Task: estimate the DFT-PBEsol result for Cu_2 on TiN(111):F, with F in all sites of the next N layer (lowest form found, unreacted with the surface) (remark: the same calculation in r2SCAN+rVV10 missed its lab check; the intact adatom is only metastable; an idealized termination).
Answer: binding energy per atom relative to isolated adatoms (positive = bound) 1.21 eV and ΔE for detaching one adatom to infinite separation on the surface 2.43 eV

Task: estimate the rev-vdW-DF2 result for a pair of In2S3 monolayers isostructural with α-In2Se3 and stacked fourfold side to fourfold side as AcBbA (lower) and BcCaB (upper) (at -2% biaxial strain, sites lettered from the bottom, anions in capitals) (remark: not checked against measurements; a layer's own planes slip at some shifts, so it may keep its form only by symmetry).
Answer: valence band edge referenced to the upper vacuum level -7.085 eV and EC − E_vac,top -6.158 eV